Calculations on an In atom (neighbours O at 2.05, 2.15 and 2.18 Å; nearest metal Zn at 2.98 Å; 2.11 Å from the defect) with the most spin in its sphere at an O vacancy holding one H (charge 0; as H on metal; the missing O was bonded to 2 In and 1 Zn; nearest metals In at 2.1 Å, Zn at 2.5 Å, In at 2.5 Å, Zn at 2.6 Å and Zn at 3.7 Å) in low-density a-InGaZnO4 (ρ = 4.75 g/cm³) with r²SCAN (remark: not checked against measurements; a learned potential made the glass; this method's Ga and In couplings were 30 to 70% too small in two measured radicals; the isotropic part lacks core polarization; this form is never the stable one in HSE06) yield an isotropic ¹¹⁵In hyperfine coupling of 7469 MHz, a principal ¹¹⁵In hyperfine value (smallest in size) of 7371 MHz, a principal ¹¹⁵In hyperfine value (middle in size) of 7373 MHz and a principal ¹¹⁵In hyperfine value (largest in size) of 7664 MHz.